{"compound": "low-density a-InGaZnO4 (ρ = 5.24 g/cm³)", "system": "Zn atom (neighbours O at 1.95, 1.96 and 1.97 Å; nearest metal Zn at 2.79 Å; 2.14 Å from the defect) at an O vacancy with one H 3.8 Å away (charge 0; as H on metal; the missing O was bonded to 1 In and 2 Zn; the metals nearest to the vacant site are Zn at 1.8 Å, In at 1.9 Å, Zn at 2.1 Å, Zn at 2.5 Å and Zn at 3.2 Å)", "method": "r2SCAN meta-GGA", "remark": "a learned potential made the glass; this form is never the stable one in HSE06", "spin-up minus spin-down s-electron count in the atomic PAW sphere [electrons]": 0.008, "p-projected spin density integrated over the atomic PAW sphere [electrons]": 0.016, "d-orbital spin population in the atom's PAW sphere [electrons]": 0.012}
{"compound": "wurtzite AlN", "system": "oxygen–oxygen complex (O_{N}–O_{N}), charge +1, spin 1/2, about Cs symmetry, nucleus: N with 4 Al at 1.88 Å, 3.59 Å from the atom with the most spin", "method": "HSE06 hybrid DFT", "remark": "this charge is never the stable one", "¹⁴N isotropic hyperfine coupling constant [MHz]": 37.4, "nitrogen-14 anisotropic hyperfine parameter (A∥ − a)/2 [MHz]": 3.02, "¹⁴N quadrupole coupling constant e²qQ/h [MHz]": 0.14, "ηQ": 0.40, "N↑ − N↓ in the atom's Voronoi cell [electrons]": 0.075, "site-projected net spin of s character (PAW sphere) [electrons]": 0.012}
{"compound": "monoclinic HfO2", "space_group": "P21/c", "system": "Al on Hf's site next to interstitial Cu, charge -1, spin 1/2, about C1 symmetry, nucleus: Cu with 2 O at 1.92 to 1.95 Å, 1 Al at 2.53 Å and 3 Hf at 2.60 to 2.84 Å, part of the defect and with the most spin", "method": "r²SCAN on HSE06 geometries", "remark": "not checked against measurements; this charge is never the stable one", "CQ(⁶³Cu) [MHz]": -44.5}
{"compound": "bare CoSi2(111), ending in a Si-Co-Si trilayer", "system": "ordered monolayer of the thiol C8H18S (R-SH → RS* + ½ H2, R = octyl), 3.28 molecules per nm², 2 per cell", "method": "r²SCAN+rVV10 on rev-vdW-DF2 geometries", "remark": "this kind of calculation missed its lab check; such changes were mostly too negative", "ΔWF upon coating [eV]": -1.70}